First-principles data

Formula  Symmetry  Case  experiment  Theory  Result
tetragonal Cu4OCl2  I4/mmm  external pressure of 9 GPa  -  DFT (PBEsol)  lattice constant a 3.708 Å; lattice constant c 13.31 Å; density 6.190 g/cm³; mean distance to the nearest neighbour 2.045 Å; shortest distance from O to its first shell of neighbours 1.854 Å; longest distance from O to its first shell of neighbours 1.854 Å
24R-carborundum  -  +1.2% strain applied along the [1-100] axis  unstrained SiC (27R, R3m): a = 3.08, c = 68 Å; unstrained SiC (4-layer polytype, P63mc): density 3.21 g/cm³ (ceramic, sintered, mixed 4H/6H, powder with 0.6 wt% O)  DFT (PBE)  lattice constant a 3.121 Å; lattice constant c 60.67 Å; density 3.144 g/cm³; mean distance to the nearest neighbour 1.899 Å; shortest distance from Si to its first shell of neighbours 1.898 Å; longest distance from Si to its first shell of neighbours 1.910 Å
cubic titanium dihydride  -  -  a = 4.448 Å (CaF2 type), density 3.752 g/cm³ (fcc)  r2SCAN meta-GGA  lattice constant a 4.409 Å; density 3.865 g/cm³; mean distance to the nearest neighbour 1.909 Å; shortest distance from Ti to its first shell of neighbours 1.909 Å; longest distance from Ti to its first shell of neighbours 1.909 Å
orthorhombic Ba4HfZrTi2O12  Amm2  +1% equibiaxial strain in (100)  -  DFT (PBE)  lattice constant a 8.115 Å; lattice constant b 8.347 Å; lattice constant c 8.500 Å; density 6.383 g/cm³; mean distance to the nearest neighbour 2.153 Å; shortest distance from Zr to its first shell of neighbours 2.092 Å